Simulation summary

## Fe3Ir13 (Amm2)
r2SCAN+rVV10 results
D(E) averaged from about 0.4 eV below to about 0.4 eV above E_F: 0.884 states/eV per atom
spin polarisation near the Fermi level: 0.92 %
highest spin moment of any atom: 3.250 Bohr magnetons

## ZrMn6AlIn3Sn2 (P-6m2), spins alternating (0001) planes
MS-PBEl results
D(E) averaged from about 0.4 eV below to about 0.4 eV above E_F: 0.775 states/eV per atom
highest spin moment of any atom: 2.717 Bohr magnetons